First-principles data

[r2SCAN+rVV10] CoVOF6 (P1): net magnetization = 0.0 μB per atom
[r2SCAN+U] Mn3Li6O2F8 (P-4m2, No. 115): net magnetization = 0.0 μB per atom